Computed values

When Lu2MgTe4 [P2/m] is calculated with r2SCAN+rVV10, the bulk modulus is 43 GPa. When Na2HgSnS4 [I-4] is calculated with r2SCAN+rVV10, the bulk modulus is 27 GPa. When InZr2Te4 [P2/m] is calculated with r²SCAN, the bulk modulus is 26 GPa. We ran r²SCAN on BaCuSF [P4/nmm] and found that its bulk modulus is 67 GPa. When BaPtBi [P-6m2] is calculated with r2SCAN+rVV10, the bulk modulus is 57 GPa. When BaTaSe3 [P63/mmc] is calculated with r2SCAN+rVV10, the bulk modulus is 53 GPa. In the lab, Nb2SnC (P63/mmc) shows a bulk modulus of 180 GPa (MAX phase). We ran r²SCAN on Nb2SnC MAX phase and found that its bulk modulus is 171 GPa. We ran r²SCAN on LaNi3Cu2 [P6/mmm] and found that its bulk modulus is 136 GPa. When Ga7Sn8RuF40 [P-1] is calculated with r²SCAN, the bulk modulus is 26 GPa. We ran r²SCAN on Ag2GaAlO4 [P-3m1] and found that its bulk modulus is 167 GPa. When NiAuBi3 [P21/m] is calculated with GGA-PBEsol, the bulk modulus is 60 GPa. We ran r²SCAN on Ca2Pd5Cu5 [Pmmm] and found that its bulk modulus is 118 GPa. We ran GGA-PBEsol on Heusler Fe2VAl and found that its bulk modulus is 240 GPa. We ran r²SCAN on AgPS [Pnma] and found that its bulk modulus is 61 GPa. Measurements on Fe3Al (Fm-3m) find a bulk modulus of 136 GPa (298 K, isothermal). When Fe3Al [R-3m] is calculated with r²SCAN, the bulk modulus is 163 GPa. We ran r2SCAN+rVV10 on TiV2O4 [Fd-3m] and found that its bulk modulus is 193 GPa.